Computed values

Formula; Symmetry; Method; Result
K4CaU3O12; Im-3m; r2SCAN + spin-orbit coupling; "VB spin splitting 0.00 meV; VB spin-splitting coefficient α 0.00 eV Å; CB spin splitting 0.00 meV; conduction-band spin-splitting coefficient α 0.00 eV Å"
AgPdBr3; P-1; r2SCAN + spin-orbit coupling; "VB spin splitting 0.00 meV; VB spin-splitting coefficient α 0.00 eV Å; CB spin splitting 0.00 meV; conduction-band spin-splitting coefficient α 0.00 eV Å"
NaGaS3; P21; r2SCAN + spin-orbit coupling; "VB spin splitting 0.00 meV; VB spin-splitting coefficient α 0.09 eV Å; CB spin splitting 2 meV"
Cs2PdBr2Cl2; Cmmm; r2SCAN + spin-orbit coupling; "VB spin splitting 0.00 meV; VB spin-splitting coefficient α 0.00 eV Å; CB spin splitting 0.00 meV; conduction-band spin-splitting coefficient α 0.00 eV Å"